Simulation summary

When Ru at the Σ3 (111)[1-10] symmetric tilt grain boundary in bcc W (solute in place of W, solute density per area 1.44 nm⁻²) is calculated with r²SCAN + Landauer transport (remark: this method missed its lab check on pure metals' clean boundaries; may not be converged), the RA_doped − RA_clean is 0.020 fΩ m², the areal resistance is 1.49 fΩ m², the 1 − T̄ (T̄ = mean electron transmission probability) is 55.8 % and the specific Landauer conductance (per unit area) is 0.3738 ×10¹⁵ S/m².

When tin at the Σ3 (111) coherent twin boundary with a [1-10] tilt axis in fcc iridium (solute in place of Ir, solute density per area 3.12 nm⁻²) is calculated with PBEsol with spin–orbit coupling + Landauer transport (remark: the same calculation in r2SCAN missed its lab check on pure metals' clean boundaries; may not be converged), the RA_doped − RA_clean is 0.253 fΩ m², the areal resistance is 0.390 fΩ m², the 1 − T̄ (T̄ = mean electron transmission probability) is 41.4 % and the specific Landauer conductance (per unit area) is 1.061 ×10¹⁵ S/m².